| Crystal | Space group | System | Method | Remark | Result |
|---|---|---|---|---|---|
| monoclinic S₅V₂Zr | C2 | - | r2SCAN+rVV10 | - | largest local moment 1.93 μB; volume magnetization μ0M 0.00 T; lowest energy among non-FM spin configurations, referenced to FM -16 meV per magnetic atom |
| orthorhombic Mg₂N₃Nb | Cmme | - | r2SCAN meta-GGA | - | compression modulus 154 GPa |
| monoclinic P₃Sc₂Y₂Zr | P2₁/m | - | r2SCAN+rVV10 | - | enthalpy of formation -1.3 eV atom⁻¹ |
| Mn8Si | P21/m | - | r2SCAN meta-GGA | - | enthalpy of formation -0.1 eV atom⁻¹ |
| orthorhombic Be₄MnO₅ | Cmc2₁ | - | r2SCAN+U | - | volume 8 Å³ per atom |
| triclinic Ga₂O₅Pd | P1̄ | - | r2SCAN meta-GGA | - | enthalpy of formation -1.4 eV atom⁻¹ |
| orthorhombic Cr₃CuSe₅ | Pna2₁ | - | r2SCAN meta-GGA | the magnetic order is undecided | magnetic moment 1.0 μB per atom |
| monoclinic CrIr₂O₇ | P2₁/c | - | r2SCAN+rVV10 | - | D_calc 8.99 g/cm3; energy relative to competing phases 56 meV atom⁻¹; cohesive energy 5.12 eV atom⁻¹; electronic DOS g(EF) 0.37 per eV per atom |
| BeB2N2 | Pnnm | - | r2SCAN meta-GGA | - | volume 6 Å³ per atom |
| monoclinic Ag₂Bi₂Cs₃Li | C2/m | (100) slab | r2SCAN meta-GGA | - | surface energy σ 0.2 J m⁻² |
| hexagonal AuHoPt | P6̄2m | (303̄2) slab | r2SCAN meta-GGA | - | surface energy σ 1.2 J m⁻² |
| trigonal CrRu₆V₃Zn₂ | P3̄m1 | - | r2SCAN meta-GGA | - | compression modulus 250 GPa |